Relaxed structures from a DFT study of Cu at the coincidence interface of Ir(111) with N-terminated wurtzite AlN(000-1)

They can include metastable forms and reference structures, such as a clean host or a free molecule. Learned potentials proposed many of the starting structures, and made any amorphous part.

A periodic cell (Al36CuIr69N36), relaxed in r2SCAN with the first 30 atoms held:
142
Lattice="8.1561 4.7089 0 -8.1561 4.7089 0 0 0 23.4527" pbc="T T T"
N -0.908 1.564 20.079
N -3.626 3.134 20.088
N 1.811 3.134 20.088
N -3.626 6.273 20.079
N 1.811 6.273 20.079
N -0.908 7.843 20.088
N -6.345 4.703 20.174
N -0.908 4.703 20.174
N 4.53 4.703 20.174
Al -2.703 1.592 20.73
Al 2.735 1.592 20.73
Al 0.014 3.104 20.73
Al -2.753 4.704 20.73
Al 2.684 4.704 20.73
Al 8.121 4.704 20.73
Al 0.016 6.301 20.73
Al -2.704 7.813 20.73
Al 2.733 7.813 20.73
Ir -2.273 2.333 23.183
Ir 3.165 2.333 23.183
Ir 0.44 2.362 23.183
Ir -6.345 4.703 23.171
Ir -3.609 4.707 23.183
Ir -0.908 4.703 23.171
Ir 1.828 4.707 23.183
Ir 4.53 4.703 23.171
Ir 7.265 4.707 23.183
Ir 0.446 7.042 23.183
Ir -2.278 7.071 23.183
Ir 3.159 7.071 23.183
Ir -0.908 1.564 1.939
Ir 1.822 1.557 1.929
Ir -4.997 3.91 1.926
Ir -2.27 3.931 1.927
Ir 0.44 3.911 1.928
Ir 3.168 3.931 1.929
Ir 5.878 3.911 1.927
Ir -3.628 6.273 1.939
Ir -0.898 6.267 1.927
Ir 1.81 6.271 1.939
Ir 4.541 6.267 1.927
Ir 0.449 8.639 1.927
Ir -3.626 3.133 4.124
Ir 1.811 3.133 4.122
Ir -2.258 5.5 4.146
Ir 0.453 5.476 4.15
Ir 5.895 5.475 4.145
Ir -0.907 7.842 4.125
Ir 1.797 7.846 4.146
Ir 0.463 0.786 4.15
Ir -0.921 3.14 4.151
Ir 4.518 3.141 4.151
Ir -4.983 5.474 4.151
Ir 3.182 5.497 4.151
Ir 0.455 2.344 6.355
Ir -2.265 2.351 6.356
Ir 3.175 2.353 6.356
Ir -6.342 4.697 6.356
Ir -3.626 4.704 6.355
Ir -0.913 4.706 6.356
Ir 1.808 4.705 6.356
Ir 4.536 4.708 6.356
Ir 7.245 4.704 6.359
Ir -2.263 7.054 6.36
Ir 0.455 7.063 6.36
Ir 3.173 7.057 6.355
Ir 1.786 1.54 8.548
Ir 3.205 3.909 8.547
Ir 0.444 3.955 8.546
Ir -0.912 1.559 8.614
Ir -4.955 3.932 8.584
Ir -2.27 3.887 8.586
Ir 5.917 3.933 8.588
Ir -3.615 6.27 8.614
Ir -0.932 6.291 8.59
Ir 1.813 6.283 8.614
Ir 4.505 6.292 8.586
Ir 0.45 8.598 8.589
Cu 1.81 3.134 10.557
Ir 0.327 0.557 10.732
Ir -0.714 3.135 10.737
Ir 4.785 3.136 10.73
Ir -2.395 5.266 10.728
Ir 3.075 5.319 10.739
Ir -5.083 5.655 10.738
Ir 0.324 5.709 10.732
Ir 5.763 5.712 10.729
Ir 2.068 7.841 10.727
N 0.012 0.028 12.729
N 5.403 3.129 12.728
N -2.705 4.737 12.733
N 0.022 6.247 12.729
N 5.458 6.245 12.733
N 2.683 7.839 12.732
N -0.039 3.131 12.757
N 2.734 4.74 12.759
N -5.415 6.242 12.758
Al -3.625 3.135 13.177
Al 1.812 3.135 13.242
Al -0.907 7.844 13.174
Al -0.909 1.563 13.305
Al -6.346 4.7 13.281
Al -0.909 4.708 13.281
Al 4.535 4.704 13.281
Al -3.622 6.273 13.305
Al 1.812 6.277 13.305
N -3.626 3.134 15.117
N 1.812 3.134 15.147
N -0.907 7.843 15.113
N -0.908 1.563 15.195
N -6.346 4.703 15.176
N -0.907 4.706 15.176
N 4.532 4.703 15.176
N -3.624 6.274 15.195
N 1.81 6.275 15.195
Al -5.431 3.141 15.738
Al -0.001 3.141 15.745
Al -2.718 4.695 15.737
Al 2.723 4.701 15.744
Al -5.444 6.27 15.745
Al -0.01 6.278 15.738
Al 5.428 6.277 15.738
Al -2.711 7.849 15.738
Al 0 9.402 15.738
N -5.436 3.143 17.636
N -0.001 3.143 17.639
N 5.439 3.143 17.636
N -2.713 4.697 17.636
N 2.725 4.699 17.639
N -5.446 6.269 17.639
N -0.01 6.271 17.636
N 5.428 6.271 17.636
N 0.005 9.406 17.636
Al -0.908 1.564 18.194
Al -3.626 3.134 18.209
Al 1.811 3.134 18.209
Al -6.345 4.703 18.232
Al -0.908 4.704 18.232
Al 4.531 4.704 18.232
Al -3.625 6.273 18.194
Al 1.811 6.274 18.194
Al -0.907 7.843 18.21

A periodic cell (Al36CuIr68N36), relaxed in r2SCAN with the first 30 atoms held:
141
Lattice="8.1561 4.7089 0 -8.1561 4.7089 0 0 0 23.4527" pbc="T T T"
N -0.908 1.564 20.079
N -3.626 3.134 20.088
N 1.811 3.134 20.088
N -3.626 6.273 20.079
N 1.811 6.273 20.079
N -0.908 7.843 20.088
N -6.345 4.703 20.174
N -0.908 4.703 20.174
N 4.53 4.703 20.174
Al -2.703 1.592 20.73
Al 2.735 1.592 20.73
Al 0.014 3.104 20.73
Al -2.753 4.704 20.73
Al 2.684 4.704 20.73
Al 8.121 4.704 20.73
Al 0.016 6.301 20.73
Al -2.704 7.813 20.73
Al 2.733 7.813 20.73
Ir -2.273 2.333 23.183
Ir 3.165 2.333 23.183
Ir 0.44 2.362 23.183
Ir -6.345 4.703 23.171
Ir -3.609 4.707 23.183
Ir -0.908 4.703 23.171
Ir 1.828 4.707 23.183
Ir 4.53 4.703 23.171
Ir 7.265 4.707 23.183
Ir 0.446 7.042 23.183
Ir -2.278 7.071 23.183
Ir 3.159 7.071 23.183
Ir -0.914 1.567 1.945
Ir 1.816 1.562 1.932
Ir -5.001 3.915 1.933
Ir -2.274 3.933 1.933
Ir 0.435 3.914 1.93
Ir 3.163 3.934 1.934
Ir 5.874 3.915 1.931
Ir -3.633 6.276 1.945
Ir -0.902 6.271 1.932
Ir 1.807 6.277 1.945
Ir 4.536 6.271 1.935
Ir 0.445 8.645 1.932
Ir -3.635 3.138 4.13
Ir 1.803 3.138 4.132
Ir 0.445 5.48 4.149
Ir -0.915 7.856 4.135
Ir 0.455 0.797 4.158
Ir -0.93 3.144 4.161
Ir 4.506 3.148 4.157
Ir -4.988 5.478 4.164
Ir -2.265 5.504 4.153
Ir 3.166 5.5 4.169
Ir 5.882 5.481 4.155
Ir 1.789 7.857 4.158
Ir -2.276 2.364 6.377
Ir 0.434 2.359 6.387
Ir 3.156 2.363 6.365
Ir -6.358 4.715 6.376
Ir -3.637 4.711 6.374
Ir -0.923 4.713 6.365
Ir 1.797 4.714 6.364
Ir 4.523 4.714 6.375
Ir 7.236 4.717 6.372
Ir -2.274 7.064 6.352
Ir 0.442 7.069 6.359
Ir 3.162 7.07 6.367
Ir 1.751 1.602 8.614
Ir -2.294 3.914 8.585
Ir 3.154 3.907 8.586
Ir 5.901 3.937 8.576
Ir -4.979 3.955 8.595
Ir 0.447 3.964 8.584
Ir -3.654 6.296 8.61
Ir -0.946 6.292 8.59
Ir 1.797 6.274 8.622
Ir 4.497 6.3 8.602
Ir 0.436 8.605 8.591
Ir -0.926 1.597 8.655
Ir 0.334 0.541 10.727
Ir 4.779 3.146 10.724
Ir -2.367 5.314 10.699
Ir 3.021 5.259 10.73
Ir 5.754 5.634 10.721
Ir -5.117 5.718 10.728
Ir 0.314 5.743 10.73
Ir 2.048 7.848 10.721
Cu -0.419 3.103 10.825
N 0.018 3.102 12.736
N -8.126 4.716 12.724
N -2.663 4.708 12.673
N 2.754 4.725 12.727
N -5.387 6.227 12.729
N 0.038 6.232 12.729
N 5.49 6.229 12.69
N -2.734 7.822 12.718
N 2.699 7.825 12.719
Al -3.605 3.118 13.145
Al 1.838 3.117 13.183
Al -0.889 7.829 13.174
Al -0.874 1.561 13.281
Al -6.326 4.689 13.269
Al -0.868 4.664 13.252
Al 4.552 4.691 13.27
Al -3.592 6.245 13.283
Al 1.831 6.261 13.296
N -3.607 3.122 15.091
N 1.84 3.123 15.121
N -0.892 7.831 15.11
N -0.893 1.551 15.178
N -6.329 4.693 15.165
N -0.89 4.689 15.155
N 4.549 4.694 15.162
N -3.603 6.256 15.173
N 1.828 6.262 15.184
Al -5.414 3.13 15.724
Al 0.025 3.127 15.72
Al -2.697 4.679 15.725
Al 2.738 4.685 15.733
Al -5.426 6.263 15.729
Al 0.004 6.262 15.726
Al 5.446 6.267 15.726
Al -2.697 7.836 15.727
Al 0.015 9.394 15.728
N -5.426 3.136 17.627
N 0.011 3.135 17.626
N -2.704 4.689 17.627
N 2.735 4.693 17.633
N -5.435 6.263 17.63
N -0.001 6.263 17.628
N 5.437 6.266 17.628
N -2.71 7.844 17.628
N 0.014 9.4 17.63
Al -0.898 1.559 18.189
Al -3.618 3.128 18.206
Al 1.82 3.128 18.204
Al -6.336 4.697 18.226
Al -0.898 4.696 18.226
Al 4.539 4.698 18.227
Al -3.616 6.266 18.19
Al 1.819 6.268 18.189
Al -0.899 7.837 18.205

A periodic cell (Al36CuIr68N36), relaxed in r2SCAN with the first 30 atoms held:
141
Lattice="8.1561 4.7089 0 -8.1561 4.7089 0 0 0 23.4527" pbc="T T T"
N -0.908 1.564 20.079
N -3.626 3.134 20.088
N 1.811 3.134 20.088
N -3.626 6.273 20.079
N 1.811 6.273 20.079
N -0.908 7.843 20.088
N -6.345 4.703 20.174
N -0.908 4.703 20.174
N 4.53 4.703 20.174
Al -2.703 1.592 20.73
Al 2.735 1.592 20.73
Al 0.014 3.104 20.73
Al -2.753 4.704 20.73
Al 2.684 4.704 20.73
Al 8.121 4.704 20.73
Al 0.016 6.301 20.73
Al -2.704 7.813 20.73
Al 2.733 7.813 20.73
Ir -2.273 2.333 23.183
Ir 3.165 2.333 23.183
Ir 0.44 2.362 23.183
Ir -6.345 4.703 23.171
Ir -3.609 4.707 23.183
Ir -0.908 4.703 23.171
Ir 1.828 4.707 23.183
Ir 4.53 4.703 23.171
Ir 7.265 4.707 23.183
Ir 0.446 7.042 23.183
Ir -2.278 7.071 23.183
Ir 3.159 7.071 23.183
Ir 1.82 1.559 1.931
Ir -4.997 3.916 1.941
Ir -2.271 3.933 1.931
Ir 0.439 3.91 1.928
Ir 3.169 3.933 1.933
Ir 5.878 3.91 1.928
Ir -3.627 6.273 1.944
Ir -0.894 6.266 1.94
Ir 1.811 6.275 1.943
Ir 4.539 6.27 1.929
Ir 0.449 8.641 1.93
Ir -0.914 1.563 1.95
Ir -3.624 3.133 4.133
Ir 1.811 3.137 4.127
Ir 5.897 5.479 4.149
Ir -0.91 7.85 4.13
Ir 0.466 0.791 4.157
Ir -0.921 3.147 4.157
Ir 4.517 3.147 4.157
Ir -4.983 5.484 4.166
Ir -2.257 5.502 4.161
Ir 0.457 5.475 4.16
Ir 3.182 5.5 4.158
Ir 1.796 7.849 4.159
Ir -2.263 2.349 6.368
Ir 0.46 2.355 6.37
Ir 3.174 2.357 6.359
Ir -6.344 4.704 6.372
Ir -3.631 4.704 6.366
Ir -0.906 4.708 6.375
Ir 1.813 4.708 6.364
Ir 4.533 4.71 6.372
Ir 7.244 4.708 6.367
Ir -2.271 7.064 6.373
Ir 0.447 7.058 6.365
Ir 3.173 7.052 6.37
Ir -0.914 1.57 8.618
Ir 1.767 1.551 8.578
Cu 3.151 3.829 8.572
Ir -4.962 3.939 8.585
Ir -2.273 3.88 8.599
Ir 0.481 3.94 8.591
Ir 5.903 3.937 8.598
Ir -3.632 6.265 8.618
Ir -0.945 6.285 8.592
Ir 1.801 6.268 8.619
Ir 4.479 6.257 8.587
Ir 0.452 8.586 8.591
Ir 0.321 0.548 10.722
Ir -0.651 3.131 10.725
Ir 4.797 3.163 10.726
Ir 3.054 5.212 10.671
Ir -2.389 5.268 10.73
Ir -5.12 5.725 10.715
Ir 0.335 5.702 10.718
Ir 5.751 5.718 10.719
Ir 2.087 7.835 10.725
N 0.013 0.024 12.72
N -0.037 3.125 12.721
N 5.405 3.129 12.716
N -2.709 4.732 12.723
N 2.728 4.726 12.71
N -5.417 6.244 12.715
N 0.023 6.242 12.715
N 5.455 6.244 12.719
N 2.685 7.835 12.716
Al -3.626 3.13 13.168
Al 1.812 3.132 13.164
Al -0.903 7.839 13.168
Al -0.91 1.56 13.29
Al -6.343 4.7 13.263
Al -0.907 4.701 13.265
Al 4.522 4.704 13.26
Al -3.627 6.271 13.287
Al 1.82 6.263 13.279
N -3.626 3.132 15.107
N 1.81 3.131 15.106
N -0.907 7.84 15.105
N -0.908 1.562 15.18
N -6.344 4.702 15.16
N -0.907 4.702 15.161
N 4.529 4.701 15.159
N -3.626 6.273 15.178
N 1.812 6.271 15.175
Al 2.709 1.565 15.727
Al -5.432 3.137 15.726
Al 0.005 3.138 15.727
Al -2.718 4.693 15.726
Al 2.719 4.692 15.725
Al -0.008 6.274 15.726
Al 5.426 6.273 15.727
Al -2.713 7.848 15.727
Al 0.001 9.402 15.727
N -5.437 3.141 17.628
N 0 3.141 17.628
N 5.438 3.141 17.628
N -2.714 4.697 17.628
N 2.724 4.696 17.628
N -5.447 6.269 17.628
N -0.009 6.27 17.628
N 5.427 6.269 17.628
N 0.005 9.405 17.628
Al -0.908 1.563 18.189
Al -3.626 3.133 18.205
Al 1.811 3.133 18.205
Al -6.345 4.702 18.226
Al -0.907 4.703 18.226
Al 4.529 4.702 18.226
Al -3.626 6.272 18.189
Al 1.811 6.272 18.189
Al -0.907 7.842 18.205

A periodic cell (Al36CuIr69N36), relaxed in r2SCAN with the first 30 atoms held:
142
Lattice="8.1561 4.7089 0 -8.1561 4.7089 0 0 0 23.4527" pbc="T T T"
N -0.908 1.564 20.079
N -3.626 3.134 20.088
N 1.811 3.134 20.088
N -3.626 6.273 20.079
N 1.811 6.273 20.079
N -0.908 7.843 20.088
N -6.345 4.703 20.174
N -0.908 4.703 20.174
N 4.53 4.703 20.174
Al -2.703 1.592 20.73
Al 2.735 1.592 20.73
Al 0.014 3.104 20.73
Al -2.753 4.704 20.73
Al 2.684 4.704 20.73
Al 8.121 4.704 20.73
Al 0.016 6.301 20.73
Al -2.704 7.813 20.73
Al 2.733 7.813 20.73
Ir -2.273 2.333 23.183
Ir 3.165 2.333 23.183
Ir 0.44 2.362 23.183
Ir -6.345 4.703 23.171
Ir -3.609 4.707 23.183
Ir -0.908 4.703 23.171
Ir 1.828 4.707 23.183
Ir 4.53 4.703 23.171
Ir 7.265 4.707 23.183
Ir 0.446 7.042 23.183
Ir -2.278 7.071 23.183
Ir 3.159 7.071 23.183
Ir -0.905 1.567 1.94
Ir 1.825 1.561 1.929
Ir -4.993 3.914 1.926
Ir -2.263 3.933 1.927
Ir 0.444 3.913 1.931
Ir 3.174 3.934 1.93
Ir 5.884 3.914 1.928
Ir -3.621 6.276 1.94
Ir -0.891 6.271 1.928
Ir 1.816 6.276 1.939
Ir 4.547 6.267 1.928
Ir 0.454 8.644 1.925
Ir 0.466 0.798 4.143
Ir -3.61 3.134 4.124
Ir 1.821 3.14 4.125
Ir 4.523 3.136 4.144
Ir -4.976 5.483 4.146
Ir 0.472 5.491 4.147
Ir -0.898 7.849 4.122
Ir 1.813 7.857 4.146
Ir -0.904 3.149 4.151
Ir -2.244 5.5 4.151
Ir 3.193 5.496 4.154
Ir 5.901 5.481 4.157
Ir -3.622 4.715 6.338
Ir -2.247 7.071 6.347
Ir 0.467 7.068 6.344
Ir 3.186 7.059 6.349
Ir 0.475 2.348 6.37
Ir -2.245 2.361 6.358
Ir 3.186 2.365 6.368
Ir -6.332 4.712 6.355
Ir -0.894 4.715 6.366
Ir 1.817 4.71 6.364
Ir 4.551 4.71 6.372
Ir 7.268 4.72 6.372
Ir -2.207 3.916 8.535
Ir -0.848 1.563 8.627
Ir 1.825 1.597 8.58
Ir 0.494 3.931 8.602
Ir 3.186 3.902 8.597
Ir 5.96 3.95 8.602
Ir -4.985 3.983 8.555
Ir -3.603 6.324 8.584
Ir -0.905 6.309 8.572
Ir 1.8 6.267 8.601
Ir 4.503 6.259 8.559
Ir 0.479 8.616 8.569
Ir -3.595 3.16 10.603
Ir 4.8 3.131 10.726
Ir -0.754 3.176 10.72
Ir 3.068 5.32 10.728
Ir -2.314 5.385 10.725
Ir -5.052 5.635 10.701
Ir 5.795 5.621 10.747
Ir 0.33 5.739 10.728
Ir 1.992 7.836 10.738
Cu 0.203 0.38 10.832
N -0.068 3.103 12.69
N 5.367 3.112 12.745
N 2.711 4.731 12.722
N 8.117 4.697 12.741
N -5.458 6.219 12.676
N -0.003 6.223 12.744
N -2.726 4.729 12.763
N 5.435 6.223 12.78
N 2.642 7.828 12.781
Al 1.787 3.122 13.14
Al -0.938 7.821 13.191
Al -0.919 1.534 13.294
Al -3.657 3.117 13.278
Al -6.401 4.694 13.268
Al -0.92 4.682 13.285
Al 4.5 4.681 13.29
Al -3.671 6.262 13.296
Al 1.783 6.253 13.313
N 1.791 3.121 15.092
N -0.932 7.822 15.131
N -0.923 1.555 15.192
N -3.646 3.123 15.164
N -6.368 4.698 15.169
N -0.924 4.686 15.177
N 4.509 4.69 15.183
N -3.654 6.26 15.188
N 1.791 6.259 15.202
Al 2.684 1.558 15.734
Al -0.008 3.125 15.735
Al -2.732 4.693 15.747
Al 2.698 4.68 15.736
Al -0.029 6.262 15.743
Al 5.417 6.256 15.748
Al -2.735 7.834 15.74
Al 2.692 7.842 15.747
Al -0.022 9.39 15.733
N 2.696 1.556 17.633
N -0.007 3.135 17.634
N 5.425 3.134 17.637
N -2.723 4.694 17.64
N 2.712 4.689 17.635
N -0.021 6.262 17.64
N 5.419 6.262 17.642
N 2.705 7.847 17.641
N -0.007 9.399 17.634
Al -0.915 1.557 18.194
Al -3.636 3.128 18.208
Al 1.801 3.128 18.211
Al -6.358 4.699 18.233
Al -0.915 4.696 18.234
Al 4.519 4.695 18.232
Al -3.638 6.268 18.195
Al 1.801 6.266 18.194
Al -0.918 7.836 18.208

A periodic cell (Al36CuIr68N36), relaxed in r2SCAN with the first 30 atoms held:
141
Lattice="8.1561 4.7089 0 -8.1561 4.7089 0 0 0 23.4527" pbc="T T T"
N -0.908 1.564 20.079
N -3.626 3.134 20.088
N 1.811 3.134 20.088
N -3.626 6.273 20.079
N 1.811 6.273 20.079
N -0.908 7.843 20.088
N -6.345 4.703 20.174
N -0.908 4.703 20.174
N 4.53 4.703 20.174
Al -2.703 1.592 20.73
Al 2.735 1.592 20.73
Al 0.014 3.104 20.73
Al -2.753 4.704 20.73
Al 2.684 4.704 20.73
Al 8.121 4.704 20.73
Al 0.016 6.301 20.73
Al -2.704 7.813 20.73
Al 2.733 7.813 20.73
Ir -2.273 2.333 23.183
Ir 3.165 2.333 23.183
Ir 0.44 2.362 23.183
Ir -6.345 4.703 23.171
Ir -3.609 4.707 23.183
Ir -0.908 4.703 23.171
Ir 1.828 4.707 23.183
Ir 4.53 4.703 23.171
Ir 7.265 4.707 23.183
Ir 0.446 7.042 23.183
Ir -2.278 7.071 23.183
Ir 3.159 7.071 23.183
Ir -0.909 1.564 1.941
Ir 1.821 1.557 1.93
Ir -4.998 3.911 1.929
Ir -2.268 3.931 1.93
Ir 0.443 3.91 1.939
Ir 3.169 3.931 1.929
Ir 5.877 3.912 1.93
Ir -3.627 6.273 1.946
Ir -0.897 6.266 1.929
Ir 1.81 6.273 1.944
Ir 4.539 6.27 1.939
Ir 0.447 8.637 1.939
Ir -3.625 3.137 4.135
Ir 1.815 3.131 4.135
Ir -0.911 7.841 4.135
Ir 0.464 0.792 4.157
Ir -0.924 3.14 4.158
Ir 4.516 3.14 4.154
Ir -4.982 5.473 4.153
Ir -2.255 5.5 4.154
Ir 0.454 5.476 4.158
Ir 3.181 5.497 4.159
Ir 5.894 5.472 4.157
Ir 1.799 7.849 4.159
Ir -2.268 2.349 6.367
Ir 3.169 2.348 6.37
Ir 0.453 2.352 6.366
Ir -6.336 4.71 6.379
Ir -3.623 4.702 6.369
Ir -0.916 4.708 6.379
Ir 1.809 4.699 6.361
Ir 4.531 4.693 6.379
Ir 7.252 4.702 6.366
Ir -2.264 7.061 6.37
Ir 0.449 7.064 6.362
Ir 3.178 7.058 6.362
Ir -0.905 1.565 8.62
Ir 1.787 1.575 8.599
Ir -4.963 3.927 8.575
Ir -2.262 3.892 8.599
Ir 0.482 3.938 8.587
Ir 3.167 3.897 8.574
Ir 5.912 3.938 8.599
Cu -3.624 6.274 8.569
Ir -0.922 6.288 8.575
Ir 1.813 6.274 8.623
Ir 4.502 6.289 8.587
Ir 0.454 8.594 8.587
Ir 0.311 0.542 10.727
Ir -0.629 3.132 10.726
Ir 4.823 3.09 10.706
Ir -2.453 5.26 10.707
Ir 3.06 5.256 10.72
Ir 0.308 5.701 10.721
Ir 5.755 5.731 10.728
Ir -5.089 5.765 10.707
Ir 2.07 7.864 10.72
N 0.012 0.026 12.728
N -0.033 3.13 12.728
N 5.412 3.125 12.713
N -2.715 4.731 12.713
N 2.734 4.734 12.714
N 0.018 6.245 12.714
N 5.457 6.248 12.728
N -5.416 6.257 12.712
N 2.684 7.843 12.714
Al -3.629 3.134 13.17
Al 1.813 3.139 13.17
Al -0.904 7.841 13.17
Al -0.907 1.565 13.294
Al -6.34 4.711 13.258
Al -0.914 4.704 13.258
Al 4.535 4.698 13.258
Al -3.625 6.274 13.288
Al 1.812 6.274 13.283
N -3.627 3.134 15.108
N 1.812 3.135 15.108
N -0.906 7.843 15.108
N -0.907 1.565 15.183
N -6.342 4.706 15.158
N -0.91 4.705 15.158
N 4.531 4.701 15.158
N -3.626 6.274 15.177
N 1.812 6.274 15.175
Al 2.709 1.569 15.728
Al -5.433 3.141 15.726
Al 0.005 3.142 15.726
Al -2.718 4.695 15.728
Al 2.721 4.696 15.726
Al -0.01 6.275 15.726
Al 5.427 6.275 15.726
Al -2.712 7.849 15.728
Al 0.003 9.404 15.726
N -5.437 3.143 17.627
N 0.001 3.143 17.628
N 5.438 3.142 17.629
N -2.714 4.698 17.629
N 2.724 4.699 17.628
N -5.446 6.271 17.629
N -0.009 6.27 17.628
N 5.427 6.27 17.628
N 0.006 9.407 17.628
Al -0.907 1.564 18.189
Al -3.627 3.134 18.205
Al 1.811 3.135 18.205
Al -6.345 4.704 18.227
Al -0.908 4.704 18.227
Al 4.53 4.704 18.227
Al -3.626 6.273 18.19
Al 1.811 6.273 18.189
Al -0.907 7.843 18.205

A slab (Al36CuIr69N36, net moment 4.9 μB), relaxed in r2SCAN with the first 30 atoms held:
142
Lattice="8.1561 4.7089 0 -8.1561 4.7089 0 0 0 34.36" pbc="T T F"
N -0.908 1.564 13.789
N -3.626 3.134 13.798
N 1.811 3.134 13.798
N -3.626 6.273 13.789
N 1.811 6.273 13.789
N -0.908 7.843 13.798
N -6.345 4.703 13.885
N -0.908 4.703 13.885
N 4.53 4.703 13.885
Al -2.703 1.592 14.441
Al 2.735 1.592 14.441
Al 0.014 3.104 14.441
Al -2.753 4.704 14.441
Al 2.684 4.704 14.441
Al 8.121 4.704 14.441
Al 0.016 6.301 14.441
Al -2.704 7.813 14.441
Al 2.733 7.813 14.441
Ir -2.273 2.333 16.893
Ir 3.165 2.333 16.893
Ir 0.44 2.362 16.893
Ir -6.345 4.703 16.882
Ir -3.609 4.707 16.893
Ir -0.908 4.703 16.882
Ir 1.828 4.707 16.893
Ir 4.53 4.703 16.882
Ir 7.265 4.707 16.893
Ir 0.446 7.042 16.893
Ir -2.278 7.071 16.893
Ir 3.159 7.071 16.893
Cu -1.768 3.212 5.287
N -2.692 1.611 6.437
N -0.093 3.136 6.453
N -2.673 4.626 6.452
N -5.442 6.267 6.502
N 2.708 4.699 6.601
N -0.001 6.274 6.558
N -2.72 7.832 6.601
N 2.715 7.836 6.666
N -0.006 9.407 6.667
Al 1.755 3.074 6.86
Al 4.568 4.769 6.91
Al -3.65 6.194 6.861
Al -0.931 1.574 7.043
Al -3.606 3.119 7.042
Al -6.315 4.756 6.969
Al -0.875 4.759 7.028
Al 1.741 6.268 6.991
Al -0.877 7.78 6.99
N -0.907 1.56 8.947
N -3.63 3.132 8.946
N 1.791 3.149 8.851
N -6.353 4.69 8.905
N -0.908 4.703 8.942
N 4.53 4.704 8.855
N -3.603 6.264 8.852
N 1.83 6.275 8.926
N -0.916 7.86 8.925
Al 2.724 1.576 9.364
Al -0.001 3.146 9.448
Al 5.425 3.131 9.424
Al -2.71 4.709 9.448
Al 2.72 4.692 9.425
Al -0.002 6.272 9.428
Al 5.429 6.263 9.455
Al 2.715 7.846 9.468
Al 0.002 9.411 9.468
N 5.427 3.141 11.346
N 2.729 4.698 11.346
N -5.441 6.271 11.319
N -5.444 3.144 11.373
N 0 3.14 11.364
N -8.147 4.703 11.373
N -2.715 4.706 11.364
N -0.003 6.272 11.355
N 5.427 6.26 11.364
Al -0.906 1.565 11.895
Al -3.626 3.135 11.9
Al 1.815 3.13 11.893
Al -6.34 4.712 11.922
Al -0.906 4.707 11.918
Al 4.527 4.698 11.93
Al -3.632 6.275 11.888
Al 1.811 6.271 11.891
Al -0.91 7.842 11.897
Ir -0.909 1.563 19.11
Ir 1.82 1.558 19.092
Ir -4.997 3.912 19.091
Ir -2.269 3.93 19.093
Ir 0.44 3.912 19.091
Ir 3.168 3.93 19.093
Ir 5.877 3.912 19.091
Ir -3.628 6.273 19.11
Ir -0.898 6.267 19.093
Ir 1.809 6.272 19.11
Ir 4.539 6.267 19.093
Ir 0.45 8.639 19.093
Ir 0.455 0.786 21.32
Ir -3.628 3.135 21.294
Ir -0.916 3.139 21.311
Ir 1.81 3.135 21.294
Ir 4.522 3.139 21.312
Ir -4.988 5.48 21.309
Ir -2.264 5.494 21.32
Ir 0.45 5.48 21.31
Ir 3.174 5.495 21.32
Ir 5.887 5.48 21.31
Ir -0.909 7.843 21.294
Ir 1.804 7.848 21.311
Ir -2.269 2.353 23.531
Ir 0.454 2.353 23.542
Ir 3.169 2.353 23.531
Ir -6.343 4.703 23.516
Ir -3.63 4.701 23.541
Ir -0.906 4.704 23.516
Ir 1.807 4.701 23.54
Ir 4.532 4.703 23.516
Ir 7.245 4.702 23.541
Ir -2.264 7.062 23.541
Ir 0.45 7.062 23.531
Ir 3.174 7.062 23.542
Ir -0.897 1.564 25.747
Ir -2.291 3.9 25.749
Ir 3.148 3.9 25.747
Ir -3.615 6.271 25.747
Ir 1.824 6.272 25.746
Ir 0.428 8.609 25.746
Ir 1.819 1.593 25.752
Ir -4.963 3.909 25.775
Ir 0.474 3.909 25.773
Ir 5.91 3.909 25.773
Ir -0.899 6.301 25.752
Ir 4.537 6.302 25.755
Ir 0.518 0.723 27.827
Ir -2.19 5.439 27.828
Ir 3.241 5.425 27.829
Ir -0.999 3.133 27.856
Ir 4.439 3.127 27.857
Ir -5.007 5.583 27.862
Ir 0.44 5.583 27.864
Ir 5.875 5.581 27.864
Ir 1.715 7.843 27.855
